{"formula": "diamond cubic Si", "sg": "Fd-3m", "case": "substitutional Au impurity next to a F interstitial defect, charge +1, spin 1/2, about Cs symmetry, nucleus: Si with 3 Si at 2.34 Å and 1 Au at 2.46 Å, with the most spin", "xc": "DD-PBE0 on HSE06 geometries", "remark": "the isotropic part lacks core polarization", "isotropic ²⁹Si hyperfine coupling a [MHz]": -72.5, "axial ²⁹Si hyperfine coupling b (A∥ = a + 2b) [MHz]": -33.3}